Relaxed structures from a DFT study of interstitial O near the interface of SiO2 on the polar faces of GaN

They can include metastable forms and reference structures, such as a clean host or a free molecule. Learned potentials proposed many of the starting structures, and made any amorphous part.

A periodic cell (Ga79H6N75O74Si33, charge -2), relaxed in r2SCAN:
267
Lattice="11.4786 0 0 -0.4415 11.4701 0 0.483 -0.349 25.1699" pbc="T T T"
N 2.31 8.905 0.427
N 8.473 7.263 0.509
N 4.61 11.171 0.593
N 9.392 4.238 0.689
N 6.262 4.939 0.726
N 3.233 5.791 0.709
N 0.125 6.535 0.71
N 5.426 8.072 0.679
N 1.907 0.522 0.842
N 1.027 3.528 0.84
N 10.727 9.625 0.816
N 7.739 10.411 0.825
N 10.332 1.244 0.893
N 7.213 1.982 0.877
N 4.127 2.782 0.952
Ga 4.085 9.406 1.216
Ga 8.027 5.49 1.265
Ga 1.89 7.119 1.262
Ga 10.269 7.797 1.256
Ga 7.213 8.608 1.328
Ga 1.044 10.151 1.325
Ga 6.776 0.172 1.38
Ga 3.739 0.943 1.351
Ga 8.992 2.487 1.431
Ga 2.78 4.055 1.438
Ga 11.134 4.795 1.36
Ga 5.012 6.26 1.365
Ga 0.58 1.764 1.498
Ga 5.898 3.245 1.514
Ga 9.47 10.947 1.49
N 8.079 5.562 3.243
N 1.917 7.115 3.233
N 10.269 7.846 3.234
N 4.107 9.385 3.207
N 6.772 0.19 3.331
N 3.701 0.957 3.321
N 11.166 4.788 3.308
N 5.006 6.322 3.297
N 7.207 8.606 3.271
N 1.04 10.138 3.276
N 0.604 1.744 3.409
N 8.972 2.501 3.372
N 5.894 3.257 3.42
N 2.79 4.045 3.363
N 9.437 10.913 3.404
Ga 3.237 5.844 3.949
Ga 0.14 6.591 3.901
Ga 8.526 7.328 3.938
Ga 5.43 8.116 3.922
Ga 2.367 8.881 3.935
Ga 1.934 0.446 3.969
Ga 10.308 1.237 4.027
Ga 7.214 1.969 4.015
Ga 4.114 2.747 4.003
Ga 1.021 3.541 4
Ga 9.394 4.303 3.962
Ga 6.335 5.064 3.979
Ga 10.759 9.61 3.956
Ga 7.656 10.388 3.975
Ga 4.566 11.146 3.963
N 1.925 0.454 5.91
N 7.208 1.992 5.94
N 4.122 2.765 5.939
N 1.029 3.533 5.921
N 9.398 4.31 5.897
N 6.328 5.075 5.911
N 3.257 5.848 5.883
N 0.155 6.6 5.852
N 8.529 7.352 5.886
N 5.444 8.123 5.878
N 2.373 8.897 5.885
N 10.769 9.635 5.897
N 7.662 10.407 5.915
N 4.575 11.162 5.916
N 10.313 1.236 5.958
Ga 2.795 4.071 6.539
Ga 11.173 4.815 6.525
Ga 1.924 7.109 6.526
Ga 10.3 7.86 6.545
Ga 6.785 0.21 6.585
Ga 3.683 0.969 6.561
Ga 0.617 1.74 6.575
Ga 8.974 2.522 6.564
Ga 5.901 3.296 6.581
Ga 8.081 5.576 6.59
Ga 5.018 6.345 6.588
Ga 7.205 8.63 6.561
Ga 4.135 9.383 6.582
Ga 1.042 10.153 6.581
Ga 9.438 10.902 6.569
N 11.177 4.805 8.44
N 1.943 7.117 8.446
N 6.796 0.232 8.526
N 3.683 0.988 8.499
N 0.639 1.737 8.518
N 8.968 2.52 8.479
N 5.908 3.317 8.517
N 2.793 4.097 8.454
N 8.073 5.573 8.52
N 5.038 6.349 8.539
N 10.293 7.869 8.475
N 7.201 8.659 8.495
N 4.146 9.396 8.539
N 1.048 10.167 8.538
N 9.458 10.906 8.506
Ga 10.302 1.258 9.093
Ga 4.112 2.818 9.07
Ga 1.04 3.569 9.113
Ga 0.169 6.586 9.077
Ga 4.583 11.213 9.138
Ga 1.954 0.463 9.221
Ga 7.218 2.033 9.188
Ga 9.42 4.3 9.16
Ga 3.257 5.857 9.184
Ga 8.51 7.362 9.156
Ga 5.483 8.111 9.222
Ga 2.357 8.868 9.164
Ga 10.767 9.618 9.21
Ga 7.695 10.424 9.188
Ga 6.339 5.079 9.307
N 4.077 2.855 10.943
N 0.212 6.593 10.944
N 10.315 1.288 10.995
N 1.038 3.554 11.038
N 9.429 4.281 11.044
N 8.439 7.403 11.044
N 7.19 2.045 11.132
N 3.266 5.867 11.093
N 2.383 8.887 11.104
N 7.751 10.472 11.118
N 4.573 11.242 11.093
N 5.472 8.144 11.227
N 10.803 9.586 11.177
N 1.983 0.485 11.299
N 6.317 5.073 11.309
Ga 0.576 1.784 11.504
Ga 4.138 9.445 11.498
Ga 3.812 1.147 11.748
Ga 5.803 3.239 11.746
Ga 11.179 4.876 11.723
Ga 10.284 7.735 11.679
Ga 9.549 10.978 11.729
Ga 6.84 0.257 11.767
Ga 8.978 2.572 11.827
Ga 2.777 4.093 11.759
Ga 1.893 7.068 11.806
Ga 7.274 8.7 11.85
Ga 1.065 10.102 11.924
Ga 8.241 5.607 11.952
Ga 4.959 6.338 11.969
O 9.88 6.552 12.968
O 4.889 2.025 13.194
H 2.786 3.968 13.275
H 1.714 6.931 13.313
O 10.747 -0.048 13.355
O 8.844 1.768 13.45
O 6.085 11.202 13.447
O 11.191 4.532 13.485
O 8.374 4.777 13.581
O 1.391 9.653 13.647
O 7.365 8.912 13.664
O 4.749 6.354 13.801
Si 9.862 5.269 14.208
Si 9.721 0.749 14.348
Si 6.96 10.277 14.44
Si 4.916 2.357 14.81
O 6.051 3.523 14.916
Si 2.299 9.405 14.935
O 3.428 10.585 14.927
O 3.106 8.004 15.002
O 8.277 11.084 14.973
Si 3.88 6.585 15.145
O 3.439 2.833 15.272
O 2.757 5.397 15.331
O 9.836 6.541 15.349
O 10.559 1.521 15.497
O 9.87 4.13 15.472
O 5.342 1.103 15.734
O 5.936 10.084 15.706
O 0.91 3.37 15.87
Si 2.423 3.921 15.93
Si 4.617 10.99 15.955
Si 10.808 3.025 16.091
O 7.441 5.663 16.064
Si 6.833 4.151 16.198
O 1.451 9.513 16.297
Si 8.683 6.692 16.418
O 4.76 6.654 16.556
O 8.266 8.282 16.622
O 7.822 3.042 16.835
O 10.434 9.834 16.903
O 5.649 4.322 17.318
O 2.735 3.997 17.5
Si 8.957 9.472 17.476
Si 0.435 9.553 17.515
O 4.087 10.734 17.468
O 10.325 2.957 17.682
O 7.974 10.745 17.73
Si 5.289 5.804 17.858
O 9.165 6.285 17.926
Si 8.766 2.97 18.157
O 0.498 8.147 18.349
O 0.882 10.766 18.523
O 6.616 6.298 18.711
Si 2.751 4.776 18.886
Si 4.747 -0.257 18.992
Si 7.892 0.104 19.035
O 8.443 1.61 18.97
O 4.091 5.692 18.953
O 9.325 9.022 19.007
O 1.456 5.732 19.084
Si 8.144 5.808 19.079
O 6.301 0.096 19.169
O 8.329 4.192 19.162
O 3.913 1.114 19.254
Si 0.976 7.195 19.568
O 2.767 3.58 19.964
O 3.862 10.003 19.997
Si 1.101 -0.233 20.061
Si 3.063 2.035 20.288
O 2.257 7.885 20.28
Si 9.374 9.962 20.329
O 1.617 1.271 20.382
O 8.021 10.834 20.376
O 10.572 11.052 20.398
O 8.599 6.476 20.491
O 11.239 6.968 20.644
Si 2.761 9.273 20.936
O 1.483 10.26 21.05
Si 9.781 7.244 21.282
O 9.543 8.838 21.463
O 3.96 2.181 21.63
O 5.349 0.049 22.326
O 3.218 8.916 22.463
Si 4.845 1.498 22.776
O 9.681 6.723 22.847
O 5.749 8.996 23.392
O 6.068 2.267 23.524
O 4.917 4.485 23.509
O 11.094 4.598 23.535
O 2.336 5.112 23.548
O 1.086 7.707 23.533
O 9.792 2.257 23.61
O 8.373 4.424 23.615
O 1.142 1.241 23.724
O 6.999 6.603 23.655
O 7.807 -0.21 23.782
O 4.311 6.939 23.791
Si 2.275 8.744 23.786
O 8.355 8.677 23.805
Ga 5.62 10.735 23.772
O 9.935 10.694 23.801
O 3.718 1.088 23.94
Ga 6.613 4.032 23.949
Ga 0.757 5.943 23.92
Si 8.553 7.093 23.94
O 1.666 10.258 23.862
Si 9.805 3.798 24.036
Ga 10.879 0.932 24.094
Si 3.789 5.424 24.086
Si 5.76 7.6 24.082
Si 8.469 10.211 24.225
Si 2.334 0.333 24.256
H 7.672 1.598 25.021
H 1.518 3.127 24.986
H 11.157 9.392 24.969
H 4.676 2.455 25.106

A periodic cell (Ga79H6N75O74Si33), relaxed in r2SCAN:
267
Lattice="11.4786 0 0 -0.4415 11.4701 0 0.483 -0.349 25.1699" pbc="T T T"
N 2.303 8.844 0.418
N 8.461 7.199 0.499
N 4.604 11.104 0.615
N 9.383 4.181 0.694
N 6.252 4.879 0.749
N 3.222 5.727 0.72
N 0.119 6.477 0.712
N 5.408 8.004 0.684
N 1.887 0.446 0.849
N 1.011 3.464 0.849
N 10.712 9.56 0.822
N 7.728 10.354 0.849
N 10.317 1.187 0.902
N 7.199 1.923 0.903
N 4.109 2.724 0.978
Ga 10.254 7.732 1.248
Ga 4.07 9.34 1.218
Ga 3.72 0.879 1.345
Ga 8.017 5.432 1.265
Ga 1.88 7.06 1.258
Ga 7.198 8.546 1.32
Ga 1.032 10.077 1.317
Ga 6.765 0.112 1.396
Ga 8.98 2.431 1.434
Ga 2.76 3.995 1.446
Ga 11.123 4.737 1.359
Ga 4.997 6.198 1.374
Ga 0.566 1.698 1.498
Ga 5.882 3.184 1.53
Ga 9.461 10.888 1.496
N 1.894 7.048 3.244
N 10.246 7.777 3.238
N 4.086 9.317 3.217
N 3.675 0.891 3.329
N 11.142 4.724 3.316
N 8.056 5.497 3.253
N 4.982 6.257 3.313
N 7.185 8.537 3.274
N 1.019 10.069 3.278
N 6.75 0.122 3.351
N 0.58 1.679 3.418
N 8.949 2.44 3.386
N 5.865 3.193 3.442
N 2.761 3.98 3.374
N 9.416 10.847 3.418
Ga 3.211 5.774 3.948
Ga 0.115 6.524 3.899
Ga 8.502 7.263 3.933
Ga 5.409 8.051 3.92
Ga 2.344 8.816 3.929
Ga 10.739 9.54 3.945
Ga 1.909 0.377 3.962
Ga 10.285 1.173 4.024
Ga 7.189 1.903 4.011
Ga 4.079 2.68 4.002
Ga 0.993 3.476 3.997
Ga 9.371 4.243 3.961
Ga 6.312 5 3.98
Ga 7.633 10.315 3.97
Ga 4.539 11.08 3.957
N 1.888 0.384 5.917
N 7.168 1.92 5.947
N 0.989 3.467 5.928
N 9.364 4.25 5.912
N 6.297 5.007 5.927
N 3.222 5.768 5.893
N 0.12 6.526 5.872
N 8.498 7.28 5.897
N 5.419 8.054 5.892
N 2.344 8.832 5.89
N 10.742 9.56 5.897
N 7.629 10.326 5.924
N 4.539 11.093 5.921
N 10.279 1.168 5.969
N 4.07 2.698 5.952
Ga 8.933 2.458 6.537
Ga 11.14 4.736 6.53
Ga 1.898 7.042 6.502
Ga 10.264 7.794 6.533
Ga 9.409 10.823 6.542
Ga 6.749 0.132 6.565
Ga 3.645 0.897 6.553
Ga 0.588 1.677 6.565
Ga 5.85 3.222 6.555
Ga 2.742 3.999 6.555
Ga 8.046 5.513 6.591
Ga 4.977 6.277 6.57
Ga 7.181 8.55 6.566
Ga 4.106 9.315 6.568
Ga 1.009 10.084 6.572
N 1.919 7.052 8.429
N 6.755 0.145 8.522
N 3.634 0.909 8.504
N 0.597 1.676 8.521
N 8.912 2.462 8.465
N 5.834 3.237 8.503
N 2.708 4.017 8.496
N 11.131 4.722 8.475
N 4.979 6.28 8.534
N 10.253 7.804 8.487
N 7.189 8.563 8.531
N 4.118 9.321 8.542
N 1.007 10.098 8.55
N 9.426 10.818 8.491
N 8.021 5.515 8.556
Ga 10.259 1.18 9.013
Ga 0.15 6.528 8.999
Ga 7.154 1.956 9.128
Ga 4.039 2.736 9.063
Ga 9.362 4.229 9.13
Ga 2.327 8.801 9.137
Ga 4.536 11.138 9.121
Ga 1.898 0.406 9.223
Ga 0.966 3.467 9.188
Ga 6.251 4.993 9.243
Ga 3.203 5.78 9.175
Ga 8.502 7.29 9.194
Ga 5.451 8.035 9.203
Ga 10.736 9.55 9.202
Ga 7.666 10.348 9.162
N 10.22 1.198 10.89
N 3.973 2.773 10.947
N 0.212 6.535 10.864
N 7.112 1.971 11.075
N 9.342 4.222 11.07
N 3.21 5.781 11.097
N 2.363 8.811 11.086
N 7.731 10.38 11.108
N 4.523 11.164 11.104
N 0.887 3.444 11.215
N 8.498 7.281 11.17
N 5.475 8.066 11.22
N 10.777 9.501 11.244
N 1.916 0.424 11.273
N 6.194 4.974 11.264
Ga 4.117 9.355 11.479
Ga 11.091 4.859 11.607
Ga 6.788 0.173 11.689
Ga 3.735 1.059 11.735
Ga 0.42 1.587 11.711
Ga 8.908 2.43 11.66
Ga 5.706 3.132 11.726
Ga 10.336 7.609 11.669
Ga 9.527 10.924 11.676
Ga 2.706 4.015 11.793
Ga 8.001 5.465 11.77
Ga 1.88 7.014 11.784
Ga 7.262 8.631 11.875
Ga 1.084 10.053 11.895
Ga 4.888 6.295 11.963
O 10.608 6.072 13.052
O 10.963 0.37 13.184
O 4.877 2.05 13.201
H 2.733 3.975 13.318
H 1.662 6.96 13.293
O 6.646 -0.148 13.43
O 8.927 2.021 13.426
O 8.156 5.34 13.564
O 1.457 9.829 13.64
O 7.415 8.95 13.667
O 4.697 6.511 13.777
Si 9.818 0.962 14.249
Si 9.581 5.618 14.243
Si 7.083 10.372 14.382
O 8.503 11.141 14.723
Si 4.942 2.442 14.803
O 6.009 3.69 14.85
Si 2.343 9.581 14.945
O 3.584 10.643 14.914
O 10.117 4.289 14.96
O 2.983 8.101 15.018
Si 3.848 6.738 15.136
O 3.477 2.903 15.307
O 9.6 6.876 15.265
O 2.818 5.484 15.36
O 10.552 1.717 15.474
O 5.427 1.219 15.74
O 0.95 3.528 15.672
O 6.119 10.255 15.691
Si 10.862 3.245 15.937
Si 2.472 4.013 15.931
O 7.316 5.946 16.002
Si 4.754 11.089 15.954
Si 6.728 4.41 16.122
O 1.477 9.852 16.271
Si 8.481 7.039 16.409
O 4.75 6.894 16.514
O 8.196 8.631 16.602
O 7.864 3.404 16.664
O 10.417 10.145 16.799
O 5.566 4.534 17.253
Si 8.971 9.792 17.447
O 10.3 3.4 17.467
O 2.604 4.021 17.519
Si 0.417 9.944 17.452
O 4.257 10.765 17.46
O 8.022 11.083 17.65
Si 5.206 6.022 17.818
O 9.043 6.58 17.854
Si 8.758 3.296 18.02
O 0.409 8.586 18.331
O 0.821 11.162 18.453
O 1.002 6.166 18.588
O 6.521 6.514 18.671
O 8.454 1.927 18.802
O 3.96 5.876 18.838
Si 2.857 4.697 18.936
Si 7.965 0.405 18.985
Si 8.059 6.064 19.037
O 9.329 9.33 18.968
Si 4.447 11.17 19.017
O 8.294 4.46 19.059
O 6.389 0.251 19.186
O 3.935 0.956 19.349
Si 0.809 7.542 19.479
O 1.454 5.215 19.637
O 3.333 3.529 19.893
O 4.08 9.88 19.956
Si 1.2 -0.029 20.057
O 2.193 7.989 20.172
O 8.621 -0.238 20.323
Si 3.225 2.005 20.349
Si 9.413 10.199 20.344
O 1.676 1.482 20.416
O 8.507 6.71 20.439
O 10.728 11.121 20.529
O 11.131 7.298 20.593
Si 2.857 9.3 20.867
O 1.723 10.454 20.898
Si 9.676 7.456 21.274
O 9.355 9.036 21.455
O 4.018 2.128 21.735
O 5.381 -0.012 22.36
O 3.206 8.866 22.399
O 9.629 6.79 22.776
Si 4.888 1.421 22.86
O 5.703 8.927 23.395
O 4.918 4.421 23.523
O 11.044 4.61 23.524
O 1.103 7.639 23.506
O 6.093 2.2 23.62
O 9.804 2.22 23.608
O 8.367 4.401 23.625
O 2.325 5.013 23.567
O 1.145 1.176 23.731
O 6.97 6.54 23.651
Si 2.289 8.681 23.744
O 7.804 -0.261 23.805
O 4.276 6.874 23.79
O 8.296 8.627 23.845
O 1.673 10.193 23.831
O 9.931 10.635 23.829
Ga 5.626 10.656 23.808
Ga 0.767 5.887 23.917
Si 8.522 7.041 23.93
O 3.739 0.994 23.995
Si 9.797 3.76 24.037
Ga 6.613 3.986 23.976
Ga 10.875 0.881 24.098
Si 3.777 5.349 24.093
Si 5.729 7.531 24.084
Si 8.462 10.16 24.248
Si 2.331 0.26 24.261
H 7.641 1.542 25.046
H 1.51 3.064 24.995
H 11.139 9.333 24.976
H 4.669 2.41 25.134

A periodic cell (Ga79H6N75O74Si33), relaxed in r2SCAN:
267
Lattice="11.4786 0 0 -0.4415 11.4701 0 0.483 -0.349 25.1699" pbc="T T T"
N 8.443 7.199 0.501
N 2.281 8.847 0.456
N 4.573 11.104 0.617
N 9.36 4.181 0.714
N 3.201 5.731 0.732
N 0.099 6.477 0.73
N 5.39 8.004 0.7
N 6.229 4.878 0.762
N 10.689 9.557 0.84
N 7.7 10.341 0.847
N 1.866 0.455 0.866
N 10.291 1.183 0.924
N 7.175 1.917 0.91
N 0.987 3.465 0.866
N 4.085 2.719 0.982
Ga 4.051 9.339 1.238
Ga 7.994 5.434 1.277
Ga 1.859 7.059 1.285
Ga 10.231 7.729 1.265
Ga 7.18 8.536 1.334
Ga 1.005 10.083 1.34
Ga 6.739 0.102 1.396
Ga 3.698 0.876 1.361
Ga 8.953 2.428 1.449
Ga 11.101 4.737 1.378
Ga 4.975 6.198 1.39
Ga 0.542 1.699 1.516
Ga 5.858 3.18 1.535
Ga 2.74 3.994 1.455
Ga 9.431 10.879 1.504
N 4.063 9.301 3.241
N 3.656 0.876 3.341
N 11.121 4.716 3.336
N 8.034 5.49 3.271
N 4.957 6.246 3.331
N 1.87 7.036 3.267
N 10.224 7.764 3.257
N 7.164 8.522 3.291
N 0.996 10.052 3.302
N 6.727 0.104 3.356
N 0.56 1.666 3.435
N 8.925 2.429 3.4
N 5.844 3.181 3.448
N 2.741 3.971 3.389
N 9.391 10.827 3.428
Ga 0.092 6.515 3.925
Ga 5.389 8.037 3.945
Ga 1.89 0.36 3.974
Ga 10.26 1.153 4.025
Ga 7.162 1.885 4.016
Ga 4.06 2.665 4.009
Ga 0.972 3.465 4.012
Ga 9.349 4.232 3.978
Ga 6.288 4.987 3.993
Ga 3.187 5.766 3.972
Ga 8.483 7.253 3.957
Ga 2.321 8.798 3.961
Ga 10.715 9.524 3.97
Ga 7.609 10.299 3.986
Ga 4.519 11.063 3.975
N 1.874 0.35 5.924
N 0.969 3.445 5.943
N 9.344 4.23 5.931
N 6.272 4.988 5.941
N 3.193 5.758 5.921
N 0.094 6.511 5.899
N 8.482 7.266 5.925
N 5.399 8.03 5.922
N 2.318 8.795 5.93
N 10.718 9.53 5.928
N 7.605 10.3 5.944
N 4.517 11.062 5.94
N 10.254 1.134 5.965
N 7.142 1.891 5.951
N 4.056 2.668 5.956
Ga 0.565 1.638 6.547
Ga 8.911 2.425 6.529
Ga 6.725 0.105 6.584
Ga 3.627 0.869 6.567
Ga 5.834 3.198 6.564
Ga 2.736 3.975 6.551
Ga 11.124 4.725 6.551
Ga 8.021 5.499 6.602
Ga 4.952 6.253 6.6
Ga 1.859 7.011 6.564
Ga 10.244 7.767 6.586
Ga 7.16 8.527 6.6
Ga 4.08 9.287 6.6
Ga 0.987 10.056 6.599
Ga 9.383 10.796 6.561
N 8.892 2.414 8.448
N 6.73 0.107 8.542
N 3.62 0.871 8.519
N 0.576 1.61 8.486
N 5.829 3.208 8.51
N 2.722 3.985 8.479
N 11.125 4.703 8.496
N 1.855 7.003 8.512
N 9.399 10.783 8.512
N 7.998 5.501 8.563
N 4.952 6.248 8.57
N 10.231 7.771 8.559
N 7.166 8.531 8.573
N 4.085 9.281 8.58
N 0.985 10.058 8.58
Ga 10.242 1.149 9.017
Ga 7.14 1.92 9.136
Ga 4.038 2.7 9.069
Ga 0.983 3.398 9.106
Ga 9.335 4.188 9.085
Ga 0.093 6.489 9.143
Ga 1.881 0.369 9.234
Ga 3.176 5.737 9.212
Ga 5.425 8.003 9.24
Ga 2.294 8.759 9.188
Ga 10.711 9.533 9.238
Ga 7.642 10.32 9.197
Ga 4.515 11.099 9.153
Ga 6.242 4.96 9.261
Ga 8.473 7.26 9.251
N 10.209 1.172 10.895
N 3.993 2.731 10.95
N 0.962 3.322 11.04
N 9.316 4.167 10.985
N 7.102 1.93 11.077
N 3.172 5.734 11.142
N 0.079 6.465 11.079
N 2.317 8.745 11.141
N 7.711 10.351 11.146
N 4.505 11.112 11.146
N 1.912 0.374 11.287
N 6.212 4.938 11.289
N 8.457 7.252 11.261
N 5.444 8.029 11.262
N 10.754 9.504 11.293
Ga 11.124 4.622 11.51
Ga 4.073 9.304 11.522
Ga 6.77 0.148 11.722
Ga 3.724 1.028 11.742
Ga 0.424 1.558 11.696
Ga 8.894 2.41 11.655
Ga 5.712 3.096 11.745
Ga 9.502 10.928 11.72
Ga 2.681 3.936 11.781
Ga 8.033 5.394 11.789
Ga 10.258 7.676 11.772
Ga 1.836 6.945 11.883
Ga 7.213 8.62 11.944
Ga 1.075 10.026 11.947
Ga 4.881 6.235 11.971
O 10.956 0.407 13.211
O 4.894 2.077 13.226
H 2.624 3.832 13.301
O 11.136 4.424 13.299
O 8.909 2.057 13.433
H 1.644 6.912 13.393
O 6.666 -0.067 13.482
O 8.461 5.029 13.518
O 7.363 9.012 13.722
O 1.471 9.822 13.695
O 4.815 6.333 13.798
O 10.335 6.783 14.003
Si 9.947 5.109 14.095
Si 9.822 1.035 14.272
Si 7.084 10.445 14.442
Si 4.995 2.49 14.819
O 6.147 3.661 14.849
O 3.235 8.139 14.831
O 8.519 11.206 14.777
Si 2.42 9.535 14.95
O 9.63 7.541 15.045
O 3.56 10.703 14.976
Si 3.948 6.711 15.11
O 3.549 3.022 15.31
O 2.796 5.569 15.355
O 10.553 1.862 15.454
O 10.096 4.594 15.604
O 5.42 1.272 15.784
O 7.525 5.898 15.844
O 6.122 10.334 15.758
O 1.004 3.559 15.868
Si 2.53 4.093 15.971
Si 4.739 11.15 16.007
Si 6.908 4.375 16.099
Si 10.92 3.284 16.154
Si 8.609 7.042 16.286
O 1.594 9.536 16.328
O 4.821 6.862 16.508
O 7.979 3.333 16.72
O 8.227 8.595 16.652
O 10.563 9.93 16.888
O 5.758 4.561 17.232
O 2.808 4.159 17.539
Si 0.553 9.611 17.534
Si 9.074 9.71 17.499
O 4.211 10.847 17.505
O 10.401 3.193 17.698
O 9.226 6.508 17.696
O 8.189 11.052 17.714
Si 5.363 6.027 17.809
Si 8.818 3.216 18.119
O 0.556 8.192 18.339
O 1.001 10.813 18.547
O 6.72 6.571 18.556
O 8.445 1.883 18.933
Si 2.883 4.92 18.94
O 4.205 5.873 18.927
Si 8.243 6.078 18.935
Si 4.886 -0.169 19.042
Si 8.024 0.331 19.04
O 9.406 9.226 19.017
O 8.397 4.469 19.063
O 6.443 0.194 19.17
O 1.577 5.843 19.191
O 4.055 1.2 19.312
Si 1.05 7.314 19.614
O 3.006 3.712 19.989
O 4.026 10.067 20.029
Si 1.244 -0.092 20.063
O 1.691 1.453 20.265
Si 3.175 2.142 20.305
O 8.688 6.735 20.332
O 2.298 8.08 20.286
Si 9.487 10.134 20.366
O 8.191 11.093 20.376
O 10.733 11.159 20.448
O 11.3 7.103 20.67
Si 2.882 9.416 20.984
O 1.7 10.518 21.094
Si 9.828 7.388 21.276
O 9.598 8.982 21.483
O 3.96 2.203 21.712
O 5.349 0.032 22.345
O 3.248 8.967 22.511
Si 4.827 1.462 22.834
O 9.629 6.736 22.774
O 5.734 8.944 23.418
O 4.91 4.462 23.52
O 1.124 7.631 23.511
O 6.035 2.223 23.613
O 9.767 2.223 23.628
O 8.349 4.409 23.644
O 11.042 4.593 23.553
O 2.315 5.021 23.573
O 1.108 1.187 23.748
O 6.96 6.554 23.657
O 7.774 -0.259 23.814
O 4.258 6.901 23.81
O 8.329 8.628 23.808
Si 2.274 8.698 23.802
O 9.901 10.649 23.838
Ga 5.587 10.682 23.792
Ga 0.756 5.886 23.939
Si 8.52 7.039 23.919
O 1.595 10.184 23.899
O 3.688 0.998 23.967
Ga 6.592 3.995 23.984
Ga 10.841 0.889 24.119
Si 9.777 3.762 24.059
Si 3.763 5.37 24.104
Si 5.72 7.544 24.097
Si 8.435 10.157 24.245
Si 2.29 0.263 24.274
H 1.482 3.062 25.012
H 11.122 9.331 24.993
H 7.626 1.536 25.054
H 4.649 2.398 25.137
